DFT results

According to HSE06 on r²SCAN geometries, a Ga atom (neighbours O at 1.85, 1.86 and 1.93 Å; H at 1.54 Å; nearest metal Ga at 3.03 Å; 1.54 Å from the defect) at an O vacancy holding one H (charge -1; as H on metal; the missing O was bonded to 1 Ga and 3 Zn; nearest metals Zn at 1.8 Å, Zn at 1.9 Å, Zn at 1.9 Å, Ga at 2.3 Å and Zn at 3.2 Å) in amorphous Ga-Zn-O with Ga:Zn = 1:2 (remark: such values missed their lab check; a learned potential made the glass; metals trap two of the electrons, and in HSE06 such forms are almost never as stable as charge +1) has a C_Q (e²qQ/h) of ⁷¹Ga of -21.9 MHz and an EFG asymmetry parameter η of 0.87.
At the HSE06 level, interstitial H near the interface of pseudomorphic Si on Si0.75Ge0.25(001) (4.1 Å from interface 1 into the Si, q = +1: bonded to 2 Si, q = -1: bonded to 1 Si) (remark: one site in one model; a metastable level; this method missed its lab check) shows a (0/-1) charge transition level above the Si VBM of 0.64 eV and a depth of the (0/-1) transition level below the Si conduction band edge of 0.34 eV.
According to PBEsol on HSE06 geometries, the W-Mg pair (W_Hf–Mg_Hf) in ordered Hf0.5Zr0.5O2 (Pc) (polar orthorhombic phase, Hf and Zr in alternate (001) planes, charge -1, spin 1/2, about C1 symmetry, nucleus: Mg with 6 O at 2.07 to 2.26 Å, part of the defect, 3.64 Å from the atom with the most spin) has a spin density integrated over the atom's Voronoi cell of 0.000 electrons.
According to optB86b-vdW on r²SCAN geometries, Re at the Si position in RhSi (Pnma) (Δμ_i ≤ 0 and vacancy E_f ≥ 0 as the only bounds on the rich limits, no limits from other compounds) (remark: not checked against measurements) has a heat of solution of bulk rhenium at the Rh-rich limit of 2.51 eV and a heat of solution of bulk rhenium at the Si-rich limit of 4.07 eV.
At the r²SCAN with semicore states level, an O atom (bonded to 2 Ga and 1 Zn at 1.85 to 1.97 Å) in amorphous Ga-Zn oxide (Ga:Zn = 5:1) (defect-free, quenched sample 5) (remark: such values missed their lab check; a learned potential made the glass) shows a NQCC C_Q for ¹⁷O of 5.10 MHz.
According to rev-vdW-DF2, CH2CH(ads) → CH2(ads) + CH(ads) on Rh(100) has a breaking C–C bond length in the transition state of 1.99 Å, an imaginary frequency of the transition state (magnitude, rigid slab) of 373 cm-1, a net QTAIM charge on the adsorbate in the transition state of -0.34 e and a ΔE_ZPE‡ for the forward reaction of -0.02 eV.
According to LAK on r²SCAN geometries, an O atom (bonded to 3 Ga at 1.85 to 2.04 Å) in amorphous In-Ga oxide (In:Ga = 1:1) (defect-free, quenched sample 7) (remark: such values missed their lab check; a learned potential made the glass) has a NQCC C_Q for ¹⁷O of 4.31 MHz.
According to HSE06 on r²SCAN geometries, the recoil ejection of Br from the surface of initially clean Si(100)-p(2×2) (asymmetric dimers) with 1.7 Br/nm² added (topmost Br, bonded to 1 surface Si atom, initial velocity along the outward normal, 1.18 nm² supercell, T = 0 K) (remark: the same calculation in r2SCAN missed its lab check on differences between elements' cohesive energies) has an energy required to fully detach neutral Br without re-optimisation of any atomic positions of 3.59 eV.
According to HSE06, the P interstitial in ordered In0.25Al0.75As (P-43m) (ordered alloy) (remark: a lower state may be missing; this method missed its lab check) has a max. stable charge state q of 1 e and a lowest stable net charge of -1 e.
According to r2SCAN, an O atom (neighbours Ga at 1.85 Å (which has 4 O), Ga at 1.92 Å (4 O), Ga at 2.06 Å (4 O); 2.32 Å from the defect) at an O vacancy holding one H (charge +1; as H on metal; the missing O was bonded to 3 Ga and 1 Zn; nearest metals Ga at 1.8 Å, Ga at 2.0 Å, Ga at 2.4 Å, Zn at 2.6 Å and Ga at 3.6 Å) in amorphous In-Ga-Zn oxide (In:Ga:Zn = 1:4:1) (remark: such values missed their lab check; a learned potential made the glass) has a NQCC C_Q for ¹⁷O of 6.13 MHz and an EFG asymmetry parameter η of 0.62.
According to r2SCAN, a Ga atom (neighbours O at 1.86, 1.88, 1.92, 2.01, 2.12 and 2.17 Å; nearest metal Ga at 2.93 Å; 3.55 Å from the defect) at interstitial H (charge +1; as a hydroxyl; nearest metals Ga at 2.4 Å, Ga at 2.5 Å, Zn at 2.5 Å, Ga at 2.6 Å and Ga at 3.4 Å) in amorphous Ga-Zn-O with Ga:Zn = 2:1 (remark: such values missed their lab check; a learned potential made the glass; includes a lasting rearrangement of the glass) has a C_Q (e²qQ/h) of ⁷¹Ga of 28.8 MHz and an EFG asymmetry parameter η of 0.62.
At the r²SCAN+rVV10 level, the TiN/o-Hf0.5Zr0.5O2/TiN stack in short circuit ((001)-oriented Pca2_1 film, N-terminated (111) electrodes) (8 cation planes thick, ordered alloy, rock-salt TiN strained to fit the film, abrupt single-domain model, polarization counted from cubic fluorite, with 1/2 H added for each outermost cation at its top interface, polarized away from the top interface, planes counted from the interface that the polarization points away from) (remark: not checked against measurements; an electrode reconstructed) shows a PDOS of cation plane 1 at the Fermi level of 0.0013 per eV per cation, a PDOS of cation plane 2 at the Fermi level of 5.8e-05 per eV per cation, a PDOS of cation plane 3 at the Fermi level of 4.1e-06 per eV per cation, a PDOS of cation plane 4 at the Fermi level of 8.8e-07 per eV per cation, a PDOS of cation plane 5 at the Fermi level of 7.4e-06 per eV per cation and a PDOS of cation plane 6 at the Fermi level of 8.7e-05 per eV per cation.